{"formula": "CaScInGa", "sg": "P4mm", "xc": "DFT-r2SCAN", "gallium 4s occupation number per atom": 1.4, "mean energy of the filled gallium 4s states measured from the Fermi level [eV]": -6.28, "gallium 4p occupation number per atom": 2.6, "mean energy of the filled gallium 4p states measured from the Fermi level [eV]": -2.09}
{"formula": "Mn₄Cr₃Se₈", "sg": "R-3m, No. 166", "xc": "DFT-r2SCAN", "ρλ along the worst axis [×10⁻¹⁶ Ω m²]": 43.9, "current spin polarization [%]": 85}
{"formula": "perovskite HoGaO₃", "xc": "DFT-r2SCAN", "remark": "4f levels left out", "band-gap shift per unit pressure [meV/GPa]": 57.5, "calculated band gap volume deformation potential [eV]": -11.9, "calculated direct-gap volume deformation potential a_V [eV]": -11.9, "K [GPa]": 206}
{"formula": "La₂TiVS₆", "sg": "P2₁/c, No. 14", "xc": "DFT-r2SCAN", "shear modulus [GPa]": 41.3, "modulus of elasticity [GPa]": 106, "Poisson ratio": 0.29, "D_calc [g/cm^3]": 4.47, "K [GPa]": 82.2, "A^U": 0.39}